DFT results

optB88-vdW on rev-vdW-DF2 geometries predicts that an ordered monolayer of the sulfonic acid C8H18O3S (R-SO3H → RSO3* + ½ H2, R = octyl) on bare Ir(111) (5.24 molecules per nm², 1 per cell) (remark: not checked against measurements; noisy by about 0.05 eV) has a bare-substrate work function of 5.77 eV. r²SCAN+rVV10 on rev-vdW-DF2 geometries gives an ordered monolayer of the alkyne C10H18 (R-C≡CH → RCC* + ½ H2, R = octyl) on Al(111) (clean surface) (4.84 molecules per nm², 1 per cell) (remark: not checked against measurements) a bare-substrate work function of 4.21 eV. optB88-vdW on rev-vdW-DF2 geometries gives an ordered monolayer of the carboxylic acid C13H26O2 (R-COOH → RCOO* + ½ H2, R = dodecyl) on Cu(110) (clean surface) (3.72 molecules per nm², 1 per cell) (remark: not checked against measurements; noisy by about 0.05 eV) a bare-substrate work function of 4.77 eV. optB88-vdW on rev-vdW-DF2 geometries predicts that an ordered monolayer of C6H6O (R-OH → RO* + H*, R = phenyl, H* on a surface anion) on pristine RuO₂(110) (2.55 molecules per nm², 1 per cell) (remark: not checked against measurements; r2SCAN+rVV10's magnetism here may be an artefact; noisy by about 0.05 eV) has a bare-substrate work function of 5.75 eV. optB88-vdW on rev-vdW-DF2 geometries predicts that an ordered monolayer of the alkyne C12H5F17 (R-C≡CH → RCC* + ½ H2, R = 1H,1H,2H,2H-perfluorodecyl) on pristine RuAl(110) (3.19 molecules per nm², 2 per cell) (remark: not checked against measurements; r2SCAN+rVV10's magnetism here may be an artefact; noisy by about 0.05 eV) has a bare-substrate work function of 4.92 eV. optB88-vdW on rev-vdW-DF2 geometries predicts that an ordered monolayer of the carboxylic acid C12H25NO2 (R-COOH → RCOO* + ½ H2, R = 11-aminoundecyl) on Rh(111) (clean surface) (4.02 molecules per nm², 1 per cell) (remark: not checked against measurements; noisy by about 0.05 eV) has a bare-substrate work function of 5.46 eV. optB88-vdW on rev-vdW-DF2 geometries predicts that an ordered monolayer of the phosphonic acid C10H6F17O3P (R-PO(OH)2 → RPO3H* + ½ H2, R = 1H,1H,2H,2H-perfluorodecyl) on bare θ-TaN(0001), ending in Ta (3.36 molecules per nm², 1 per cell) (remark: not checked against measurements; noisy by about 0.05 eV) has a bare-substrate work function of 5.26 eV. optB88-vdW on rev-vdW-DF2 geometries gives an ordered monolayer of the thiol C12H10S (R-SH → RS* + ½ H2, R = biphenyl-4-yl) on Co(0001) (clean surface) (3.81 molecules per nm², 2 per cell) (remark: not checked against measurements; noisy by about 0.05 eV) a bare-substrate work function of 5.23 eV.